Calculated properties

compound, space group, theory, result
Na2Tl2OBr2, I4/mmm, r2SCAN+rVV10, calculated single-layer band gap 2.98 eV; calculated minimum vertical band gap of the free-standing layer 2.99 eV; calculated monolayer bandgap with SOC 2.75 eV
Sb(TeO3)Cl, Pnma, HSE06, calculated single-layer band gap 4.51 eV
La2GeBrCl, P3m1, HSE06, calculated single-layer band gap 0.78 eV
GeAt2, P-3m1, HSE06, calculated single-layer band gap 2.12 eV
ordered ZrTe0.5S1.5, C2/m, HSE06, calculated single-layer band gap 0.56 eV
BeSe, P4/nmm, r2SCAN+rVV10, calculated single-layer band gap 3.59 eV
C14H18CuMo4N10O13, P-1, HSE06, calculated single-layer band gap 3.85 eV
CaBi2S4, R-3m, r2SCAN+rVV10, calculated single-layer band gap 1.98 eV; calculated minimum vertical band gap of the free-standing layer 2.26 eV; calculated monolayer bandgap with SOC 1.33 eV
TiSiTe3, R-3, HSE06, calculated single-layer band gap 0.68 eV
La2NI2Br, C2/m, HSE06, calculated single-layer band gap 2.67 eV
YPTeS3, P-1, HSE06, calculated single-layer band gap 2.25 eV
C4H7LiO2, P21/c, HSE06, calculated single-layer band gap 6.65 eV
TiS2, R-3m, HSE06, calculated single-layer band gap 0.79 eV
CaCoP, P4/nmm, r2SCAN+rVV10, calculated single-layer band gap 0.00 eV
Mg2Al2Te5, P-3m1, HSE06, calculated single-layer band gap 1.61 eV
ZrNCl, R-3m, r2SCAN+rVV10, calculated single-layer band gap 2.19 eV; calculated minimum vertical band gap of the free-standing layer 2.44 eV
InSnF3, Cmc21, HSE06, calculated single-layer band gap 2.98 eV
In2TiF6, C2/m, HSE06, calculated single-layer band gap 3.18 eV
Bi2CuF12, P-1, HSE06, calculated single-layer band gap 3.17 eV
PtGeO4, C2/m, HSE06, calculated single-layer band gap 3.80 eV
GaTe, P63/mmc, r2SCAN+rVV10, calculated single-layer band gap 1.84 eV; calculated minimum vertical band gap of the free-standing layer 2.36 eV; calculated monolayer bandgap with SOC 1.70 eV
SnS, Pnma, HSE06, calculated single-layer band gap 2.47 eV
LiPtBr4, P21/c, HSE06, calculated single-layer band gap 1.72 eV
Pu2Ti2O5Te2, I4/mmm, r2SCAN+rVV10, calculated single-layer band gap 0.00 eV
NaAs4O6Br, Pnma, HSE06, calculated single-layer band gap 4.53 eV
Ge3As2Se6, R-3m, HSE06, calculated single-layer band gap 0.61 eV
NbTe2, P-6m2, HSE06, calculated single-layer band gap 0.41 eV
CoPt3Se8, R-3m, r2SCAN+rVV10, calculated single-layer band gap 0.00 eV
Sn3WO6, C2/c, HSE06, calculated single-layer band gap 2.64 eV
InOF, Pmmn, HSE06, calculated single-layer band gap 3.98 eV
Ba3Bi2Te2S4, R-3m, HSE06, calculated single-layer band gap 1.88 eV
NbOF3, Cmcm, HSE06, calculated single-layer band gap 4.16 eV